Q: What does phonons at Γ and the response to a field (r2SCAN+rVV10) give for tetragonal ordered Cd0.5Zn0.5Sb2 (P41) (temperature: 600, bands: hse06, carriers: electrons, doping: 19)?
A: The DC dielectric constant specified in the AMSET settings is 13.6 and the polar phonon effective energy ħω_eff is 15 meV.

Q: What does phonons at Γ and the response to a field (r2SCAN) give for monoclinic yttrium molybdenum oxide Y2Mo4O15 (P21/c)?
A: The DC dielectric constant specified in the AMSET settings is 8.7 and the polar phonon effective energy ħω_eff is 53 meV.

Q: What does phonons at Γ and the response to a field (r2SCAN+rVV10) give for cubic NiGeS (P213) (temperature: 600, bands: hse06, carriers: holes, doping: 19)?
A: The DC dielectric constant specified in the AMSET settings is 38.6 and the polar phonon effective energy ħω_eff is 32 meV.

Task: estimate the phonons at Γ and the response to a field (r2SCAN) result for tetragonal beryllium zinc antimonide BeZnSb4 (P41) (temperature: 600, bands: hse06, carriers: electrons, doping: 19).
Answer: DC dielectric constant specified in the AMSET settings 12.9 and polar phonon effective energy ħω_eff 19 meV

Task: estimate the phonons at Γ and the response to a field (r2SCAN+rVV10) result for alpha-SnSe (temperature: 600, bands: hse06, carriers: electrons, doping: 19).
Answer: DC dielectric constant specified in the AMSET settings 33.9 and polar phonon effective energy ħω_eff 22 meV

Task: estimate the phonons at Γ and the response to a field (r2SCAN) result for cubic GaN (temperature: 300, bands: hse06, carriers: holes, doping: 19).
Answer: DC dielectric constant specified in the AMSET settings 9.9 and polar phonon effective energy ħω_eff 91 meV

Task: estimate the phonons at Γ and the response to a field (r2SCAN) result for tetragonal ordered AgGa0.5Al0.5Te2 (I-4) (temperature: 600, bands: hse06, carriers: electrons, doping: 19).
Answer: DC dielectric constant specified in the AMSET settings 10.8 and polar phonon effective energy ħω_eff 24 meV

Q: What does phonons at Γ and the response to a field (r2SCAN+rVV10) give for cubic intermetallic Lu3Au3Bi4 (I-43d) (temperature: 300, bands: hse06, carriers: holes, doping: 19)?
A: The DC dielectric constant specified in the AMSET settings is 43.0 and the polar phonon effective energy ħω_eff is 11 meV.

Q: What does phonons at Γ and the response to a field (r2SCAN) give for rhombohedral gallium aluminum oxide GaAlO3 (R-3) (temperature: 300, bands: hse06, carriers: electrons, doping: 19)?
A: The DC dielectric constant specified in the AMSET settings is 11.9 and the polar phonon effective energy ħω_eff is 86 meV.

Q: What does phonons at Γ and the response to a field (r2SCAN) give for AgZnAuSiTe4 (I-4) (temperature: 600, bands: hse06, carriers: holes, doping: 19)?
A: The DC dielectric constant specified in the AMSET settings is 15.0 and the polar phonon effective energy ħω_eff is 11 meV.

Task: estimate the phonons at Γ and the response to a field (r2SCAN+rVV10) result for tetragonal strontium lead selenide SrPb4Se5 (I4/m) (temperature: 600, bands: hse06, carriers: holes, doping: 19).
Answer: DC dielectric constant specified in the AMSET settings 92.2 and polar phonon effective energy ħω_eff 18 meV

Task: estimate the phonons at Γ and the response to a field (r2SCAN+rVV10) result for rhombohedral As2Te2Se (R-3m) (temperature: 600, bands: hse06, carriers: holes, doping: 19).
Answer: DC dielectric constant specified in the AMSET settings 218.8 and polar phonon effective energy ħω_eff 22 meV

Task: estimate the phonons at Γ and the response to a field (r2SCAN+rVV10) result for Tl2PbS2 (R-3m) (temperature: 900, bands: hse06, carriers: holes, doping: 19).
Answer: DC dielectric constant specified in the AMSET settings 48.1 and polar phonon effective energy ħω_eff 25 meV

Task: estimate the phonons at Γ and the response to a field (r2SCAN) result for B20 RuSi.
Answer: DC dielectric constant specified in the AMSET settings 49.3 and polar phonon effective energy ħω_eff 46 meV

Task: estimate the phonons at Γ and the response to a field (r2SCAN) result for tetragonal zinc palladium oxide ZnPdO2 (P42/mmc) (temperature: 900, bands: hse06, carriers: electrons, doping: 19).
Answer: DC dielectric constant specified in the AMSET settings 10.5 and polar phonon effective energy ħω_eff 49 meV

Q: What does phonons at Γ and the response to a field (r2SCAN) give for zincospiroffite (Zn2Te3O8) (temperature: 900, bands: hse06, carriers: electrons, doping: 19)?
A: The DC dielectric constant specified in the AMSET settings is 17.0 and the polar phonon effective energy ħω_eff is 52 meV.

Q: What does phonons at Γ and the response to a field (r2SCAN) give for cubic PtSbAs (P213) (temperature: 900, bands: hse06, carriers: holes, doping: 19)?
A: The DC dielectric constant specified in the AMSET settings is 33.1 and the polar phonon effective energy ħω_eff is 21 meV.

Q: What does phonons at Γ and the response to a field (r2SCAN) give for perovskite-type CdGeO3 (temperature: 300, bands: hse06, carriers: electrons, doping: 19)?
A: The DC dielectric constant specified in the AMSET settings is 19.4 and the polar phonon effective energy ħω_eff is 67 meV.

Q: What does phonons at Γ and the response to a field (r2SCAN+U+rVV10) give for tetragonal CuTeCl5 (P4/n) (temperature: 300, bands: hse06, carriers: electrons, doping: 19)?
A: The DC dielectric constant specified in the AMSET settings is 9.5 and the polar phonon effective energy ħω_eff is 29 meV.

Q: What does phonons at Γ and the response to a field (r2SCAN+rVV10) give for monoclinic ordered CdSb0.5As0.5 (P21/c) (temperature: 600, carriers: holes, doping: 19)?
A: The DC dielectric constant specified in the AMSET settings is 30.0 and the polar phonon effective energy ħω_eff is 10 meV.

Task: estimate the phonons at Γ and the response to a field (r2SCAN+rVV10) result for trigonal ordered HgW1.5Mo0.5Se4 (P-3m1) (temperature: 600, bands: hse06, carriers: electrons, doping: 19).
Answer: DC dielectric constant specified in the AMSET settings 13.8 and polar phonon effective energy ħω_eff 20 meV

Q: What does phonons at Γ and the response to a field (r2SCAN+rVV10) give for monoclinic ordered Tl2SiTe2.5Se0.5 (P21) (temperature: 600, bands: hse06, carriers: electrons, doping: 19)?
A: The DC dielectric constant specified in the AMSET settings is 22.7 and the polar phonon effective energy ħω_eff is 10 meV.

Task: estimate the phonons at Γ and the response to a field (r2SCAN) result for trigonal magnesium mercury telluride Mg2HgTe3 (P31) (temperature: 900, bands: hse06, carriers: holes, doping: 19).
Answer: DC dielectric constant specified in the AMSET settings 10.8 and polar phonon effective energy ħω_eff 16 meV

Q: What does phonons at Γ and the response to a field (r2SCAN) give for tetragonal copper tungsten telluride Cu2WTe4 (I-42m) (temperature: 600, bands: hse06, carriers: holes, doping: 19)?
A: The DC dielectric constant specified in the AMSET settings is 9.8 and the polar phonon effective energy ħω_eff is 15 meV.

Task: estimate the phonons at Γ and the response to a field (r2SCAN+rVV10) result for chalcopyrite AgInS2 (temperature: 600, bands: hse06, carriers: holes, doping: 19).
Answer: DC dielectric constant specified in the AMSET settings 9.5 and polar phonon effective energy ħω_eff 35 meV

Task: estimate the phonons at Γ and the response to a field (r2SCAN) result for cubic intermetallic ZrPtSn (F-43m) (temperature: 900, bands: hse06, carriers: holes, doping: 19).
Answer: DC dielectric constant specified in the AMSET settings 19.7 and polar phonon effective energy ħω_eff 25 meV

Q: What does phonons at Γ and the response to a field (r2SCAN) give for monoclinic copper silver phosphide CuAgP4 (P21) (temperature: 600, bands: hse06, carriers: holes, doping: 19)?
A: The DC dielectric constant specified in the AMSET settings is 14.3 and the polar phonon effective energy ħω_eff is 15 meV.

Q: What does phonons at Γ and the response to a field (r2SCAN) give for cubic Cd4In6Sb12Te (I-43m) (temperature: 300, bands: hse06, carriers: electrons, doping: 19)?
A: The DC dielectric constant specified in the AMSET settings is 12.7 and the polar phonon effective energy ħω_eff is 19 meV.

Q: What does phonons at Γ and the response to a field (r2SCAN+rVV10) give for Au3AsS3 (R3c) (temperature: 600, bands: hse06, carriers: electrons, doping: 19)?
A: The DC dielectric constant specified in the AMSET settings is 10.2 and the polar phonon effective energy ħω_eff is 23 meV.

Task: estimate the phonons at Γ and the response to a field (r2SCAN+D4) result for rhombohedral ZnAs2Cl2 (R-3m) (temperature: 900, bands: hse06, carriers: electrons, doping: 19).
Answer: DC dielectric constant specified in the AMSET settings 8.9 and polar phonon effective energy ħω_eff 24 meV

Q: What does phonons at Γ and the response to a field (r2SCAN+D4) give for hexagonal zirconium bromide ZrBr2 (P63/mmc) (temperature: 600, bands: hse06, carriers: electrons, doping: 19)?
A: The DC dielectric constant specified in the AMSET settings is 9.7 and the polar phonon effective energy ħω_eff is 31 meV.

Q: What does phonons at Γ and the response to a field (r2SCAN+rVV10) give for K4ZnBi2 (R-3m) (temperature: 600, bands: hse06, carriers: holes, doping: 19)?
A: The DC dielectric constant specified in the AMSET settings is 8.2 and the polar phonon effective energy ħω_eff is 14 meV.